Task: estimate the DFT-r2SCAN result for Cs$_{2}$YbFe(CN)$_{6}$ (Fm$\bar{3}$m).
Answer: hull distance 0.0 meV atom⁻¹, cohesive energy E$_{c}$ 5.61 eV per atom, ρ 3.41 g/cm³ and ΔE$_{f}$ with SOC -0.449 eV per atom

Task: estimate the DFT-r2SCAN result for ZrNb$_{2}$Al$_{4}$ (I4/mmm).
Answer: shear modulus G 94.1 GPa, Young's modulus of elasticity 230 GPa, Poisson coefficient 0.22, ρ 5.20 g/cm³, inverse volume compressibility 136 GPa and elastic anisotropy (universal index) 0.20